First-principles data

Crystal; Case; Method; Remark; C_Q(¹⁷O) [MHz]
low-density a-InGaZnO4 model with ρ = 4.75 g·cm⁻³; "O atom (bonded to 1 In and 3 Zn; 3.09 Å from the defect) at interstitial H (charge -1; as H on metal; nearest metals In at 1.9 Å, In at 1.9 Å, Ga at 3.2 Å, Ga at 3.2 Å and Zn at 3.3 Å)"; HSE06 on r2SCAN geometries; "such values missed their lab check; a learned potential made the glass; usually not the lowest form at this charge; includes a lasting rearrangement of the glass"; 2.96